DFT results

formula  symmetry  case  theory  remark  result
thallium copper oxide TlCuO2  P6_3/mmc  +1.5% biaxial strain in the (0001) plane  DFT (r2SCAN)  doubtful: the average over energy may be far from the value at the Fermi level itself, and can even change the other way  average DOS within approximately ±0.2 eV of the Fermi level 0.576 states/eV per atom
LaNiO2  P4/mmm  at 15 GPa  PBEsol+U  -  average DOS within approximately ±0.2 eV of the Fermi level 0.114 states/eV per atom; spin polarisation near the Fermi level 46.63 %; max. atomic spin moment m_s 0.930 μ_B
cobalt digermanide  P4_2/mnm  -  DFT (r2SCAN)  -  average DOS within approximately ±0.2 eV of the Fermi level 0.438 states/eV per atom
Ir-Ni-Cu compound Ir4NiCu5  P3m1  -  DFT (PBEsol)  -  average DOS within approximately ±0.2 eV of the Fermi level 0.960 states/eV per atom; spin polarisation near the Fermi level -4.18 %; max. atomic spin moment m_s 0.487 μ_B
Al3NbMo4  P4/mmm  -  SCAN  -  average DOS within approximately ±0.2 eV of the Fermi level 0.566 states/eV per atom
Au-Cu-Ag compound AuCu2Ag  I-4m2  -  DFT (PBEsol)  -  average DOS within approximately ±0.2 eV of the Fermi level 0.277 states/eV per atom; average v_F 11.38 10⁵ m/s; modulus of rigidity (Hill average) 26.13 GPa; Young's modulus E in the Hill approximation 74.22 GPa; second-order elastic constant C11 166.9 GPa; second-order elastic constant C12 161.7 GPa
Co-Pt-Ni-Al compound CoPtNi3Al3  Amm2  +1.5% biaxial strain in the (010) plane  AM05  -  average DOS within approximately ±0.2 eV of the Fermi level 0.643 states/eV per atom
CrAl8  I4/mmm  -  TASK  -  average DOS within approximately ±0.2 eV of the Fermi level 0.417 states/eV per atom; spin polarisation near the Fermi level 7.92 %; max. atomic spin moment m_s 3.404 μ_B